DFT results

MoF3 (P6322), temperature: 300; Boltzmann equation in the hybrid HSE06; mean width of the phonons, as a share of their frequency, at 300 K by the Boltzmann equation in HSE06 1.52 %; share of the lattice thermal conductivity that is tunnelling between modes at 300 K by the Boltzmann equation in HSE06 2.02 %
PdS (P4₂/mmc, No. 131); r²SCAN+rVV10; bulk modulus 115 GPa
KVCl₆ (C2/c, No. 15); DD-RSH-CAM; theoretical band gap 2.7 eV
NaTaWO₆ (P3, No. 143); r²SCANh, of the electrons alone, at long wavelengths; birefringence 0.440; refractive index 1.919
Cd4SbP3 (Pc); r²SCAN+rVV10; density 5.98 g/cm³; cohesive energy 2.44 eV/atom
YSiS (P3m1, No. 156); DFT (PBEsol); shear modulus 48 GPa; Young's modulus 124 GPa
LuScAl6 (Fm-3m); DFT (r2SCAN); volume 18 Å³ per atom
ZrO(100) surface (Pm3̄m, No. 221); DFT (r2SCAN); surface energy 1.3 J/m²